{"formula": "hydrogenated amorphous silicon nitride (a-SiN:H, 20 at.% H, Si44N62H26 supercell)", "case": "one triplet O2 molecule", "xc": "rev-vdW-DF2 on r²SCAN+rVV10 geometries", "remark": "not checked against measurements; the glass is a bond-switching model; the search can miss sites where the gas takes an electron or reacts", "median lowest-site insertion energy E_ins (5 cells, free-gas reference, negative = bound) [eV]": 0.02}